Computed values

According to GGA-PBEsol, tetragonal Ga1 Ru2 W1 (P4/mmm, tetragonal) has a Debye temperature from elastic constants of 403.0 K.
According to GGA-PBEsol, orthorhombic Ge2 Ni1 (Cmce, orthorhombic) has a volume per atom of 15 A^3/atom.
According to LDA, monoclinic S1 Se1 Zn2 (Cm, monoclinic) (Cm configuration, 44% heteroatomic pairs) has an enthalpy of formation of -0.8 eV/atom.
At the MS0 level, trigonal Nb1 Pt4 Se8 Te2 (P3m1, trigonal) (at 0.5 GPa) shows a density of states within about 0.4 eV of the Fermi energy of 0.303 states/eV per atom.
According to OFR2, In2AsAl2P5 (I-4m2) (remark: doubtful) has a density of states within about 0.2 eV of the Fermi energy of 0.097 states/eV per atom.
At the HSE06+D3 level, Lu2S3 (R-3m) shows a CBM effective mass of 0.57 m0.
At the GGA-PBEsol level, monoclinic Cs4 Ir1 S4 (C2/m, monoclinic) (+3% [100] uniaxial strain, lateral dimensions fixed) (remark: not the ground state) shows a maximum site-projected spin moment of 1.244 μB, a strain energy per atom of 3.032 meV/atom and a uniaxial tensile stress (negative in compression) of 0.905 GPa.
At the HSE06 level, cubic H6 Mg2 Ru1 (Fm-3m, cubic) (at 3 GPa) shows a length of lattice vector a of 6.504 Å, a ρ_calc of 3.760 g/cm³, a mean NN distance of 1.805 Å, a shortest Mg–neighbor distance in the first coordination shell of 2.300 Å, a first-shell Mg bond distance (max.) of 2.300 Å and a relative change in volume ΔV/V0 of -3.299 %.